BaSrScTiO6 (F-43m) by SevenNet-0 (machine-learned potential) → G_VRH 69.26 GPa, E_Hill 179.4 GPa, single-crystal elastic constant C11 251.9 GPa, single-crystal elastic constant C12 93.22 GPa, single-crystal elastic constant C44 63.26 GPa, ν (Hill average) 0.295